Calculated properties

r2SCAN+rVV10 predicts that Mg2PtAuSnSb (space group R3m) has an E_form of -0.61 eV atom⁻¹.
PBEsol predicts that HfTiN2 (space group I41/amd) has a shear modulus of 178 GPa and a Young's modulus of elasticity of 441 GPa.